Calculated properties

compound & space group & system & method & remark & result \\
\hline
NbSSe & - & sheet & PBE+SOC & - & electronic density of states near the Fermi level (within about 0.2 eV) 0.889 states/eV per atom \\
NbSiAs & P4/nmm & - & r²SCAN & - & electronic density of states near the Fermi level (within about 0.2 eV) 0.184 states/eV per atom; G$_{H}$ 95.92 GPa; E$_{Hill}$ 239.9 GPa; elastic stiffness coefficient c$_{11}$ 303.8 GPa; elastic stiffness coefficient c$_{12}$ 89.81 GPa; elastic stiffness coefficient c$_{13}$ 83.65 GPa \\
gadolinium hexaboride & Pm-3m & - & PBE & doubtful & electronic density of states near the Fermi level (within about 0.2 eV) 0.114 states/eV per atom; electron spin polarization in an energy window around E$_{F}$ 7.35 % \\
Al$_{2}$NAs & Pmn2$_{1}$ & - & LDA & - & electronic density of states near the Fermi level (within about 0.2 eV) 0.082 states/eV per atom \\
NbCd & Pmma & - & PBE & - & electronic density of states near the Fermi level (within about 0.2 eV) 0.793 states/eV per atom; mean Fermi velocity ⟨v$_{F}$⟩ 3.754 10⁵ m/s \\
Nb$_{3}$Mo$_{3}$Al$_{2}$ & R32 & +2% biaxial strain in the (0001) plane, other dimensions held & rSCAN & - & electronic density of states near the Fermi level (within about 0.2 eV) 0.913 states/eV per atom \\
NbTa$_{3}$Si$_{4}$ & Pmmm & at 5 GPa & revTPSS & - & electronic density of states near the Fermi level (within about 0.2 eV) 0.398 states/eV per atom \\
HfTiVN$_{3}$ & P3m1 & -0.8% biaxial strain in the (10-10) plane & MS2 & - & electronic density of states near the Fermi level (within about 0.2 eV) 0.480 states/eV per atom \\
Re$_{3}$B & Cmcm & -2.25% biaxial strain in the (001) plane & PBE & - & electronic density of states near the Fermi level (within about 0.2 eV) 0.551 states/eV per atom \\
rhombohedral trinickel disulphide & - & -2.4% uniaxial strain along [11-20] & MS2 & - & electronic density of states near the Fermi level (within about 0.2 eV) 0.402 states/eV per atom; strain energy 4.246 meV/atom; applied uniaxial stress (σ > 0 for tension) -4.094 GPa \\
NbSi$_{2}$CGe$_{2}$ & Imm2 & - & optB86b-vdW & - & electronic density of states near the Fermi level (within about 0.2 eV) 0.376 states/eV per atom \\
SrCaMn$_{2}$Bi$_{4}$ & P4mm & +2.4% uniaxial strain along [100], other dimensions held & PBE & not the ground state; doubtful & electronic density of states near the Fermi level (within about 0.2 eV) 0.700 states/eV per atom \\